Relaxed structures from a DFT study of interstitial N at the Si core of the basal 90° Shockley partial in SiC (P63mc)

They can include metastable forms and reference structures, such as a clean host or a free molecule. Learned potentials proposed many of the starting structures, and made any amorphous part.

The defect in the dipole's cell (C448NSi448, charge -3), relaxed in r2SCAN:
897
Lattice="19.5304 -20.1947 -1.4829 17.7455 20.1947 1.5496 0 0 12.3107" pbc="T T T"
C 7.019 -2.982 -0.081
Si 5.343 -2.255 -0.095
C 19.112 -17.971 -0.004
Si 20.903 -17.345 -0.015
C 15.688 -15.435 0.017
C 20.988 -15.449 0.004
Si 17.456 -14.811 0.013
Si 22.776 -14.822 0.005
C 17.499 -12.913 0.026
C 22.817 -12.916 0.026
Si 15.731 -12.291 0.029
Si 21.042 -12.283 0.027
Si 26.391 -12.303 0.046
C 10.429 -10.428 0.032
C 15.735 -10.405 0.04
C 21.054 -10.387 0.04
C 26.403 -10.388 0.049
Si 13.96 -9.793 0.041
Si 19.272 -9.76 0.043
Si 24.626 -9.729 0.045
C 8.65 -7.959 0.008
Si 10.422 -7.368 0.04
C 31.848 -5.335 0.044
Si 6.941 -4.857 -0.029
Si 28.264 -4.585 0.047
C 33.797 -2.821 0.025
C 28.613 -2.71 0.028
Si 32.028 -2.163 0.027
N 27.631 -1.625 0.031
C 13.94 -7.909 0.054
C 19.25 -7.863 0.056
C 24.627 -7.813 0.053
C 29.989 -7.834 0.054
Si 15.695 -7.266 0.059
Si 21.023 -7.222 0.056
Si 26.417 -7.143 0.054
C 10.414 -5.515 0.062
C 15.641 -5.38 0.078
C 20.961 -5.334 0.066
C 26.413 -5.214 0.057
Si 12.14 -4.827 0.082
Si 17.389 -4.728 0.076
Si 22.732 -4.674 0.064
C 12.083 -2.939 0.126
C 17.265 -2.836 0.091
C 22.582 -2.786 0.071
Si 15.474 -2.221 0.109
Si 20.768 -2.174 0.077
Si 25.963 -1.859 0.069
C 15.236 -0.336 0.134
C 20.52 -0.293 0.081
C 25.591 -0.07 0.1
Si 18.736 0.325 0.093
Si 23.891 0.446 0.082
Si 10.322 -2.412 0.154
Si 13.417 0.276 0.188
C 9.896 -0.578 0.45
C 8.311 -0.56 1.103
Si 7.895 -2.395 1.444
C 2.945 -0.317 1.431
Si 4.765 0.294 1.377
C 4.942 2.186 1.44
Si 6.778 2.771 1.444
Si 18.244 -17.338 1.538
C 23.66 -15.467 1.539
C 18.332 -15.443 1.549
Si 20.109 -14.812 1.547
Si 7.771 -7.358 1.54
C 7.785 -5.5 1.524
C 4.452 -2.877 1.456
Si 2.728 -2.214 1.465
C 34.907 -0.295 1.549
C 29.653 -0.237 1.548
Si 36.695 0.331 1.538
C 6.821 4.68 1.497
Si 10.436 10.442 1.544
C 15.81 12.305 1.538
C 21.105 12.283 1.538
Si 17.592 12.931 1.534
Si 22.877 12.883 1.538
Si 12.258 12.969 1.536
C 17.662 14.822 1.518
C 22.917 14.761 1.517
Si 14.127 15.483 1.521
Si 19.448 15.451 1.511
C 19.577 17.348 1.484
Si 17.833 17.995 1.493
Si 14.823 -14.795 1.557
C 14.856 -12.905 1.567
C 20.153 -12.912 1.563
C 25.49 -12.939 1.578
Si 13.086 -12.292 1.568
Si 18.381 -12.287 1.566
Si 23.714 -12.285 1.569
C 13.087 -10.418 1.577
C 18.389 -10.396 1.579
C 23.729 -10.38 1.58
Si 11.312 -9.822 1.573
Si 16.611 -9.772 1.582
Si 21.945 -9.745 1.581
Si 27.296 -9.731 1.59
C 11.303 -7.955 1.58
C 16.587 -7.88 1.596
C 21.931 -7.844 1.592
C 27.308 -7.807 1.592
Si 13.054 -7.309 1.594
Si 18.351 -7.243 1.597
Si 23.712 -7.188 1.592
Si 29.103 -7.169 1.598
C 13.018 -5.432 1.617
C 18.289 -5.356 1.611
C 23.665 -5.296 1.597
C 29.138 -5.262 1.598
Si 9.546 -4.924 1.602
Si 14.751 -4.758 1.621
Si 20.049 -4.707 1.609
Si 30.976 -4.672 1.592
Si 25.449 -4.597 1.587
C 14.645 -2.864 1.648
C 19.913 -2.816 1.62
C 31.146 -2.798 1.61
C 25.276 -2.713 1.606
Si 18.112 -2.199 1.63
Si 34.704 -2.188 1.565
Si 23.432 -2.127 1.621
Si 29.382 -2.079 1.607
C 17.888 -0.314 1.639
C 23.114 -0.258 1.627
Si 21.357 0.347 1.629
Si 31.4 0.36 1.551
Si 26.573 0.552 1.612
C 10.503 2.084 1.646
C 15.919 2.202 1.634
C 21.208 2.242 1.612
C 31.586 2.256 1.562
C 26.383 2.419 1.596
Si 12.296 2.769 1.64
Si 17.685 2.838 1.618
Si 22.952 2.898 1.609
Si 33.347 2.864 1.557
Si 28.149 2.96 1.554
C 12.231 4.672 1.599
C 17.602 4.728 1.596
C 22.898 4.781 1.595
C 28.17 4.841 1.571
Si 8.625 5.293 1.561
Si 14.016 5.331 1.595
Si 19.371 5.367 1.59
Si 24.657 5.427 1.587
Si 29.935 5.418 1.569
C 8.637 7.223 1.554
C 13.99 7.237 1.574
C 19.334 7.261 1.574
C 24.635 7.303 1.578
C 29.951 7.302 1.578
Si 12.205 7.865 1.568
Si 17.557 7.879 1.572
Si 22.867 7.891 1.574
Si 28.176 7.899 1.577
C 12.212 9.773 1.552
C 17.553 9.77 1.556
C 22.856 9.767 1.561
Si 15.78 10.406 1.553
Si 21.092 10.395 1.555
Si 26.399 10.368 1.568
C 9.561 -3.092 1.665
Si 12.865 -2.264 1.674
Si 16.087 0.308 1.663
C 12.568 -0.381 1.755
Si 10.701 0.183 1.888
Si 7.494 0.207 2.752
C 5.628 -0.359 2.886
Si 6.942 -4.857 3.048
C 7.02 -2.982 2.997
Si 5.343 -2.254 2.982
Si 2.083 0.322 2.981
C 7.685 2.106 2.972
C 2.249 2.215 3.001
Si 4.058 2.83 2.988
Si 5.93 5.34 3.038
Si 22.08 15.42 3.047
C 16.932 17.359 3.039
C 19.114 -17.97 3.074
Si 20.904 -17.344 3.063
C 15.692 -15.431 3.094
C 20.988 -15.449 3.082
Si 17.459 -14.808 3.091
Si 22.777 -14.822 3.082
C 17.501 -12.911 3.104
C 22.818 -12.916 3.103
Si 15.733 -12.287 3.107
Si 21.042 -12.282 3.104
Si 26.39 -12.303 3.123
C 10.429 -10.427 3.109
C 15.736 -10.403 3.118
C 21.054 -10.387 3.117
C 26.402 -10.388 3.126
Si 13.961 -9.792 3.119
Si 19.272 -9.76 3.12
Si 24.623 -9.732 3.122
C 8.65 -7.958 3.085
C 13.94 -7.909 3.132
C 19.25 -7.863 3.133
C 24.621 -7.818 3.129
C 29.989 -7.835 3.138
Si 10.422 -7.367 3.118
Si 15.695 -7.266 3.137
Si 21.024 -7.223 3.133
Si 26.407 -7.15 3.127
C 10.414 -5.515 3.14
C 20.964 -5.334 3.143
C 31.847 -5.337 3.133
C 26.391 -5.234 3.126
Si 22.737 -4.675 3.141
Si 28.203 -4.557 3.118
C 33.802 -2.822 3.119
C 28.205 -2.61 3.093
Si 32.038 -2.156 3.125
Si 26.21 -2.032 3.113
C 32.276 -0.272 3.091
Si 34.049 0.341 3.089
Si 23.998 0.373 3.15
Si 28.777 0.499 3.08
C 34.214 2.235 3.094
C 23.833 2.271 3.138
C 28.997 2.375 3.101
Si 9.541 2.694 3.138
Si 30.748 2.911 3.099
Si 25.553 2.962 3.136
C 9.525 4.628 3.117
C 14.926 4.709 3.139
C 20.259 4.744 3.133
C 25.53 4.836 3.128
C 30.809 4.8 3.108
Si 11.317 5.299 3.129
Si 16.703 5.353 3.132
Si 22.021 5.387 3.131
Si 27.296 5.439 3.111
C 11.31 7.22 3.108
C 16.668 7.251 3.113
C 21.988 7.275 3.116
C 27.291 7.314 3.115
Si 9.531 7.872 3.094
Si 14.884 7.872 3.11
Si 20.217 7.884 3.112
Si 25.519 7.899 3.115
C 9.541 9.791 3.084
C 14.887 9.768 3.094
C 20.208 9.769 3.096
C 25.512 9.767 3.108
Si 13.11 10.414 3.09
Si 18.441 10.403 3.092
Si 23.741 10.38 3.098
C 13.141 12.319 3.079
C 18.465 12.298 3.076
C 23.744 12.256 3.082
Si 14.931 12.942 3.076
Si 20.241 12.917 3.073
C 15 14.834 3.064
C 20.302 14.806 3.053
Si 16.797 15.464 3.056
C 15.641 -5.38 3.156
Si 12.14 -4.827 3.16
Si 17.389 -4.729 3.154
C 12.082 -2.939 3.204
C 17.264 -2.837 3.17
C 22.586 -2.789 3.16
Si 10.321 -2.412 3.231
Si 15.474 -2.221 3.188
Si 20.771 -2.178 3.162
C 15.236 -0.336 3.213
C 20.522 -0.298 3.17
C 25.755 -0.209 3.153
Si 18.738 0.324 3.177
C 13.233 2.169 3.191
C 18.579 2.218 3.16
Si 15.007 2.817 3.17
Si 20.335 2.855 3.151
Si 13.417 0.276 3.266
C 9.895 -0.578 3.527
C 8.31 -0.56 4.181
C 4.453 -2.877 4.533
Si 7.895 -2.395 4.522
Si 2.731 -2.214 4.542
C 2.946 -0.317 4.509
Si 4.766 0.294 4.455
C 4.942 2.186 4.518
Si 6.778 2.771 4.521
Si 18.245 -17.337 4.617
C 23.66 -15.467 4.617
C 18.333 -15.442 4.628
Si 14.828 -14.79 4.636
Si 20.11 -14.812 4.625
C 14.858 -12.901 4.645
C 20.154 -12.911 4.641
Si 13.087 -12.29 4.647
Si 18.381 -12.286 4.645
Si 23.714 -12.285 4.647
Si 7.771 -7.358 4.618
C 7.785 -5.499 4.601
C 31.038 -2.77 4.649
Si 34.708 -2.188 4.645
Si 29.232 -2.029 4.642
C 34.913 -0.294 4.627
C 29.68 -0.196 4.621
Si 36.699 0.332 4.616
Si 31.429 0.368 4.631
C 31.594 2.266 4.638
Si 33.355 2.87 4.635
Si 28.158 2.987 4.644
C 6.82 4.68 4.575
Si 8.625 5.292 4.638
Si 29.941 5.427 4.649
C 8.636 7.223 4.632
Si 12.204 7.865 4.645
Si 17.557 7.879 4.65
C 12.211 9.773 4.63
C 17.553 9.77 4.634
C 22.857 9.767 4.639
Si 10.435 10.441 4.625
Si 15.781 10.406 4.631
Si 21.092 10.395 4.633
Si 26.399 10.369 4.646
C 15.811 12.304 4.616
C 21.106 12.283 4.615
Si 17.593 12.93 4.613
Si 22.877 12.883 4.616
Si 12.258 12.969 4.619
C 17.663 14.821 4.597
C 22.917 14.761 4.594
Si 14.127 15.482 4.605
Si 19.449 15.451 4.589
C 19.578 17.348 4.562
Si 17.834 17.995 4.573
C 18.028 19.891 4.555
C 25.49 -12.939 4.655
C 13.088 -10.416 4.655
C 18.389 -10.396 4.657
C 23.728 -10.381 4.658
Si 11.312 -9.822 4.651
Si 16.612 -9.772 4.66
Si 21.944 -9.746 4.659
Si 27.295 -9.731 4.667
C 11.302 -7.955 4.658
C 16.587 -7.88 4.674
C 21.931 -7.844 4.67
C 27.303 -7.806 4.668
Si 13.054 -7.309 4.672
Si 18.352 -7.244 4.675
Si 23.713 -7.192 4.67
Si 29.091 -7.158 4.67
C 13.018 -5.432 4.695
C 18.29 -5.357 4.689
C 23.668 -5.298 4.676
C 29.11 -5.236 4.665
Si 9.546 -4.924 4.68
Si 14.75 -4.758 4.699
Si 20.052 -4.709 4.687
Si 30.946 -4.658 4.66
Si 25.456 -4.618 4.671
C 9.561 -3.092 4.742
C 14.643 -2.864 4.725
C 19.914 -2.819 4.7
C 25.35 -2.731 4.673
Si 18.113 -2.201 4.709
Si 23.484 -2.134 4.686
C 17.889 -0.316 4.719
C 23.169 -0.268 4.696
Si 16.088 0.307 4.742
Si 21.391 0.341 4.699
Si 26.661 0.509 4.685
C 10.503 2.084 4.724
C 15.919 2.201 4.713
C 21.224 2.236 4.687
C 26.415 2.385 4.668
Si 12.295 2.769 4.718
Si 17.685 2.838 4.697
Si 22.975 2.874 4.68
C 12.231 4.672 4.676
C 17.602 4.728 4.674
C 22.906 4.766 4.667
C 28.174 4.855 4.65
Si 14.015 5.331 4.672
Si 19.37 5.366 4.668
Si 24.66 5.422 4.665
C 13.99 7.237 4.652
C 19.333 7.26 4.652
C 24.636 7.3 4.656
C 29.953 7.307 4.656
Si 22.868 7.891 4.652
Si 28.176 7.901 4.655
Si 12.864 -2.265 4.751
C 12.566 -0.381 4.832
Si 10.7 0.183 4.966
Si 7.494 0.207 5.83
C 5.627 -0.359 5.964
C 7.685 2.106 6.05
Si 20.904 -17.344 6.141
Si 6.942 -4.857 6.126
C 7.02 -2.982 6.075
Si 5.344 -2.254 6.06
Si 2.084 0.322 6.059
Si 28.809 0.517 6.147
C 2.249 2.215 6.079
Si 4.058 2.83 6.066
Si 5.93 5.34 6.116
C 15.002 14.832 6.143
C 20.303 14.806 6.131
Si 22.081 15.42 6.125
Si 16.798 15.464 6.135
C 16.934 17.359 6.12
C 19.113 -17.97 6.152
C 15.692 -15.43 6.173
C 20.988 -15.449 6.16
Si 17.459 -14.808 6.17
Si 22.777 -14.822 6.16
C 17.501 -12.911 6.182
C 22.818 -12.916 6.182
Si 15.733 -12.287 6.186
Si 21.042 -12.283 6.182
Si 26.39 -12.303 6.201
C 10.429 -10.427 6.187
C 15.736 -10.403 6.197
C 21.054 -10.387 6.196
C 26.402 -10.387 6.204
Si 13.961 -9.792 6.197
Si 19.273 -9.76 6.199
Si 24.623 -9.733 6.2
C 8.65 -7.958 6.163
C 13.94 -7.909 6.21
C 19.251 -7.863 6.211
C 24.62 -7.819 6.208
C 29.983 -7.827 6.209
Si 10.422 -7.367 6.196
Si 15.695 -7.266 6.215
Si 21.025 -7.223 6.211
Si 26.407 -7.154 6.209
C 10.414 -5.515 6.218
C 15.641 -5.381 6.233
C 20.967 -5.334 6.222
C 31.837 -5.327 6.199
C 26.391 -5.242 6.213
Si 12.14 -4.827 6.237
Si 17.388 -4.73 6.231
Si 22.742 -4.676 6.22
Si 28.196 -4.553 6.202
C 17.262 -2.838 6.246
C 22.612 -2.789 6.227
C 33.773 -2.819 6.18
C 28.189 -2.592 6.193
Si 20.786 -2.18 6.233
Si 31.994 -2.15 6.182
Si 26.214 -2.041 6.22
C 20.541 -0.3 6.239
C 32.286 -0.271 6.168
C 25.793 -0.217 6.245
Si 18.748 0.323 6.249
Si 34.057 0.341 6.167
Si 24.029 0.363 6.233
C 18.584 2.217 6.235
C 34.216 2.235 6.173
C 23.846 2.261 6.217
C 29.009 2.393 6.182
Si 9.54 2.694 6.216
Si 15.006 2.817 6.247
Si 20.342 2.852 6.223
Si 25.568 2.944 6.21
Si 30.758 2.921 6.179
C 9.525 4.628 6.195
C 14.926 4.709 6.216
C 20.261 4.742 6.207
C 25.537 4.823 6.201
C 30.814 4.808 6.187
Si 11.316 5.299 6.207
Si 16.702 5.353 6.209
Si 22.024 5.38 6.202
Si 27.298 5.443 6.192
C 11.309 7.22 6.186
C 16.667 7.251 6.191
C 21.989 7.27 6.191
C 27.291 7.315 6.194
Si 9.53 7.872 6.172
Si 14.884 7.871 6.188
Si 20.218 7.882 6.188
Si 25.519 7.901 6.192
C 9.539 9.79 6.162
C 14.886 9.767 6.172
C 20.209 9.768 6.174
C 25.512 9.768 6.185
Si 13.11 10.414 6.168
Si 18.442 10.402 6.17
Si 23.742 10.38 6.176
C 13.142 12.318 6.158
C 18.467 12.297 6.153
C 23.744 12.257 6.159
Si 14.932 12.941 6.154
Si 20.242 12.917 6.15
C 12.082 -2.939 6.281
Si 10.321 -2.412 6.309
Si 15.472 -2.222 6.264
C 15.234 -0.337 6.29
Si 13.416 0.276 6.343
C 13.232 2.169 6.268
C 9.895 -0.578 6.605
C 8.31 -0.56 7.259
Si 4.766 0.294 7.533
C 4.453 -2.877 7.612
Si 7.895 -2.395 7.6
Si 2.731 -2.214 7.62
C 2.946 -0.317 7.587
C 4.942 2.186 7.596
Si 6.778 2.771 7.599
C 19.582 17.348 7.639
Si 17.84 17.995 7.648
C 18.03 19.892 7.634
Si 18.244 -17.338 7.695
C 23.66 -15.467 7.695
C 18.332 -15.443 7.706
Si 14.824 -14.795 7.715
Si 20.109 -14.812 7.703
C 14.856 -12.905 7.723
C 20.153 -12.912 7.719
C 25.49 -12.939 7.733
Si 13.086 -12.292 7.726
Si 18.381 -12.287 7.723
Si 23.714 -12.285 7.725
C 13.087 -10.418 7.734
C 18.389 -10.396 7.735
C 23.729 -10.381 7.737
Si 11.312 -9.822 7.729
Si 16.612 -9.773 7.738
Si 21.945 -9.746 7.737
Si 27.295 -9.731 7.747
C 11.302 -7.955 7.736
C 21.931 -7.844 7.748
C 27.303 -7.807 7.749
Si 7.771 -7.358 7.696
Si 13.053 -7.309 7.75
Si 23.713 -7.192 7.749
Si 29.092 -7.159 7.746
C 7.785 -5.5 7.679
C 29.111 -5.237 7.741
Si 30.947 -4.659 7.735
C 31.04 -2.77 7.724
Si 34.708 -2.188 7.708
Si 29.234 -2.032 7.726
C 34.912 -0.294 7.706
C 29.686 -0.199 7.681
Si 36.698 0.332 7.695
Si 31.434 0.368 7.703
C 31.594 2.266 7.717
Si 33.356 2.87 7.715
Si 28.16 2.988 7.728
C 6.82 4.68 7.653
C 17.602 4.728 7.749
C 22.907 4.765 7.741
C 28.174 4.855 7.73
Si 8.625 5.292 7.716
Si 19.371 5.366 7.742
Si 24.661 5.422 7.735
Si 29.942 5.427 7.729
C 8.636 7.222 7.71
C 13.989 7.238 7.729
C 19.333 7.26 7.728
C 24.637 7.3 7.729
C 29.953 7.307 7.734
Si 12.203 7.865 7.723
Si 17.557 7.879 7.727
Si 22.868 7.891 7.726
Si 28.176 7.901 7.734
C 12.209 9.774 7.707
C 17.554 9.769 7.711
C 22.857 9.767 7.715
Si 10.433 10.444 7.7
Si 15.781 10.405 7.708
Si 21.092 10.395 7.71
Si 26.399 10.369 7.724
C 15.814 12.303 7.693
C 21.106 12.282 7.693
Si 17.595 12.929 7.69
Si 22.878 12.883 7.693
Si 12.254 12.974 7.691
C 17.665 14.82 7.674
C 22.917 14.761 7.672
Si 14.12 15.483 7.676
Si 19.45 15.451 7.666
C 16.587 -7.88 7.752
Si 18.352 -7.244 7.753
C 13.018 -5.432 7.772
C 18.29 -5.357 7.766
C 23.668 -5.298 7.758
Si 9.546 -4.924 7.758
Si 14.75 -4.758 7.777
Si 20.051 -4.709 7.763
Si 25.457 -4.617 7.76
C 9.561 -3.092 7.82
C 14.643 -2.864 7.803
C 19.914 -2.819 7.768
C 25.353 -2.73 7.773
Si 12.864 -2.265 7.829
Si 18.113 -2.201 7.781
Si 23.486 -2.135 7.767
C 17.889 -0.317 7.789
C 23.176 -0.268 7.774
Si 16.088 0.307 7.815
Si 21.394 0.341 7.773
Si 26.665 0.511 7.813
C 10.503 2.084 7.801
C 15.919 2.201 7.788
C 21.225 2.236 7.762
C 26.418 2.384 7.753
Si 12.295 2.769 7.796
Si 17.685 2.837 7.771
Si 22.976 2.874 7.753
C 12.23 4.672 7.754
Si 14.015 5.331 7.75
C 12.566 -0.381 7.91
Si 10.7 0.183 8.044
Si 7.494 0.207 8.908
C 5.628 -0.359 9.041
Si 5.343 -2.254 9.138
Si 2.083 0.322 9.137
C 7.685 2.106 9.127
Si 4.058 2.83 9.144
C 19.112 -17.971 9.23
Si 20.903 -17.345 9.219
C 20.988 -15.449 9.238
Si 17.456 -14.811 9.248
Si 22.777 -14.822 9.238
C 8.65 -7.959 9.241
Si 6.942 -4.857 9.204
C 7.02 -2.983 9.153
C 33.803 -2.822 9.241
Si 32.039 -2.157 9.24
C 32.274 -0.271 9.248
Si 34.049 0.341 9.247
Si 28.799 0.498 9.201
C 2.249 2.215 9.157
Si 5.93 5.339 9.194
Si 9.53 7.872 9.249
C 9.539 9.79 9.237
C 14.887 9.767 9.249
Si 13.111 10.414 9.243
Si 18.442 10.402 9.247
C 13.142 12.317 9.228
C 18.467 12.297 9.231
C 23.744 12.256 9.237
Si 14.932 12.941 9.227
Si 20.242 12.917 9.228
C 15.002 14.831 9.213
C 20.303 14.806 9.209
Si 22.081 15.42 9.203
Si 16.798 15.464 9.208
C 16.934 17.359 9.187
C 15.688 -15.435 9.251
C 17.499 -12.913 9.26
C 22.818 -12.916 9.26
Si 15.731 -12.291 9.264
Si 21.042 -12.283 9.26
Si 26.39 -12.303 9.279
C 10.429 -10.428 9.265
C 15.735 -10.406 9.275
C 21.054 -10.387 9.274
C 26.403 -10.388 9.283
Si 13.96 -9.793 9.275
Si 19.272 -9.76 9.277
Si 24.623 -9.732 9.279
C 13.94 -7.91 9.287
C 19.25 -7.863 9.289
C 24.621 -7.818 9.287
C 29.989 -7.835 9.28
Si 10.422 -7.368 9.274
Si 15.695 -7.266 9.293
Si 21.024 -7.223 9.289
Si 26.407 -7.151 9.292
C 10.414 -5.515 9.295
C 15.641 -5.381 9.311
C 20.964 -5.335 9.3
C 31.848 -5.338 9.264
C 26.391 -5.235 9.3
Si 12.14 -4.827 9.315
Si 17.389 -4.729 9.309
Si 22.737 -4.675 9.298
Si 28.204 -4.559 9.286
C 17.264 -2.837 9.322
C 22.587 -2.789 9.294
C 28.208 -2.614 9.292
Si 15.473 -2.222 9.341
Si 20.772 -2.178 9.304
Si 26.216 -2.034 9.334
C 20.525 -0.298 9.305
C 25.776 -0.205 9.346
Si 18.74 0.324 9.321
Si 24.009 0.373 9.32
C 13.233 2.169 9.345
C 18.579 2.218 9.309
C 34.214 2.235 9.252
C 23.835 2.271 9.296
C 28.998 2.373 9.264
Si 9.54 2.694 9.294
Si 15.007 2.817 9.324
Si 20.336 2.855 9.296
Si 30.75 2.912 9.262
Si 25.554 2.962 9.285
C 9.525 4.628 9.273
C 14.926 4.709 9.293
C 20.259 4.744 9.282
C 25.531 4.835 9.273
C 30.809 4.8 9.266
Si 11.317 5.299 9.284
Si 16.703 5.353 9.286
Si 22.021 5.386 9.274
Si 27.297 5.439 9.274
C 11.309 7.22 9.264
C 16.668 7.251 9.268
C 21.988 7.274 9.265
C 27.292 7.313 9.273
Si 14.884 7.871 9.265
Si 20.218 7.884 9.264
Si 25.519 7.899 9.268
C 20.208 9.768 9.251
C 25.512 9.767 9.262
Si 23.741 10.38 9.253
C 12.082 -2.939 9.359
Si 10.321 -2.412 9.387
C 15.236 -0.336 9.366
Si 13.416 0.276 9.42
C 9.895 -0.578 9.683
C 8.311 -0.56 10.337
Si 4.765 0.294 10.61
C 4.452 -2.877 10.689
Si 7.895 -2.395 10.678
Si 2.728 -2.214 10.698
C 2.945 -0.317 10.665
C 4.942 2.186 10.673
Si 6.778 2.771 10.677
C 6.82 4.68 10.73
C 22.917 14.761 10.75
Si 14.127 15.482 10.747
Si 19.449 15.451 10.743
C 19.578 17.348 10.716
Si 17.834 17.995 10.724
C 18.028 19.891 10.712
Si 18.242 -17.339 10.772
C 23.66 -15.467 10.773
C 18.331 -15.445 10.783
Si 14.816 -14.804 10.791
Si 20.108 -14.813 10.78
C 14.853 -12.91 10.8
C 20.153 -12.912 10.796
C 25.49 -12.939 10.811
Si 13.085 -12.294 10.802
Si 18.38 -12.288 10.8
Si 23.714 -12.285 10.803
C 13.087 -10.419 10.811
C 18.389 -10.397 10.813
C 23.729 -10.38 10.815
Si 11.312 -9.822 10.806
Si 16.611 -9.773 10.815
Si 21.945 -9.746 10.815
Si 27.296 -9.731 10.824
C 11.303 -7.955 10.813
C 16.587 -7.88 10.829
C 21.931 -7.844 10.826
C 27.309 -7.807 10.825
Si 7.771 -7.359 10.774
Si 13.054 -7.309 10.827
Si 18.351 -7.243 10.83
Si 23.712 -7.189 10.827
Si 29.103 -7.17 10.818
C 7.785 -5.5 10.757
C 13.018 -5.432 10.85
C 18.289 -5.356 10.844
C 23.665 -5.297 10.837
C 29.139 -5.264 10.807
Si 9.546 -4.924 10.836
Si 20.049 -4.707 10.841
Si 30.977 -4.674 10.803
Si 25.448 -4.597 10.844
C 19.913 -2.816 10.848
C 31.149 -2.8 10.762
C 25.275 -2.714 10.84
Si 34.705 -2.188 10.789
Si 23.433 -2.128 10.833
Si 29.385 -2.087 10.757
C 23.122 -0.257 10.841
C 34.907 -0.295 10.784
C 29.645 -0.241 10.757
Si 21.361 0.347 10.841
Si 36.696 0.331 10.772
Si 31.397 0.361 10.786
C 21.209 2.242 10.835
C 31.585 2.256 10.796
C 26.382 2.42 10.827
Si 17.685 2.838 10.849
Si 22.953 2.897 10.824
Si 33.347 2.864 10.794
Si 28.15 2.957 10.823
C 12.231 4.672 10.832
C 17.602 4.728 10.827
C 22.899 4.78 10.813
C 28.171 4.839 10.81
Si 8.625 5.292 10.794
Si 14.016 5.331 10.828
Si 19.371 5.366 10.82
Si 24.657 5.426 10.813
Si 29.935 5.418 10.809
C 8.636 7.223 10.787
C 13.99 7.237 10.807
C 19.334 7.261 10.806
C 24.635 7.303 10.807
C 29.951 7.302 10.812
Si 12.204 7.865 10.8
Si 17.558 7.879 10.804
Si 22.867 7.891 10.804
Si 28.176 7.9 10.812
C 12.212 9.773 10.784
C 17.553 9.769 10.789
C 22.856 9.767 10.793
Si 10.436 10.441 10.774
Si 15.781 10.405 10.785
Si 21.092 10.395 10.788
Si 26.399 10.368 10.801
C 15.811 12.304 10.77
C 21.105 12.283 10.771
Si 17.593 12.93 10.767
Si 22.877 12.883 10.771
Si 12.258 12.968 10.763
C 17.663 14.821 10.75
Si 14.75 -4.758 10.854
C 9.561 -3.092 10.898
C 14.645 -2.864 10.88
Si 12.864 -2.265 10.907
Si 18.112 -2.199 10.86
C 17.888 -0.314 10.867
Si 16.087 0.308 10.893
Si 26.567 0.56 10.918
C 10.503 2.084 10.879
C 15.919 2.202 10.866
Si 12.296 2.769 10.873
C 12.567 -0.381 10.988
Si 10.701 0.183 11.121
Si 7.494 0.207 11.986
C 5.627 -0.359 12.119
Si 2.083 0.322 12.214
C 7.685 2.106 12.205
C 2.249 2.215 12.234
Si 4.057 2.83 12.222
C 32.262 -0.276 12.324
Si 28.619 0.297 12.3
Si 34.041 0.338 12.323
C 34.211 2.232 12.328
C 28.974 2.299 12.341
Si 30.716 2.879 12.337
C 30.801 4.783 12.343
Si 5.93 5.339 12.271
Si 27.294 5.438 12.348
C 11.31 7.22 12.341
C 16.668 7.251 12.346
C 21.988 7.274 12.346
C 27.29 7.313 12.349
Si 9.531 7.872 12.327
Si 14.885 7.871 12.343
Si 20.218 7.884 12.343
Si 25.518 7.899 12.347
C 9.541 9.79 12.315
C 14.887 9.768 12.327
C 20.208 9.769 12.329
C 25.512 9.767 12.34
Si 13.11 10.414 12.321
Si 18.441 10.403 12.325
Si 23.741 10.379 12.331
C 13.141 12.319 12.308
C 18.465 12.298 12.309
C 23.743 12.256 12.315
Si 14.931 12.942 12.306
Si 20.241 12.917 12.306
C 15 14.834 12.292
C 20.302 14.806 12.286
Si 22.08 15.42 12.28
Si 16.797 15.464 12.287
C 16.932 17.359 12.268
C 13.233 2.169 12.423
C 18.577 2.219 12.39
C 23.788 2.32 12.373
Si 9.541 2.694 12.371
Si 15.008 2.817 12.403
Si 20.334 2.856 12.378
Si 25.531 2.97 12.368
C 9.525 4.628 12.35
C 14.927 4.709 12.371
C 20.259 4.745 12.363
C 25.524 4.842 12.357
Si 11.317 5.299 12.362
Si 16.703 5.353 12.364
Si 22.021 5.387 12.358
C 18.028 19.891 13.789
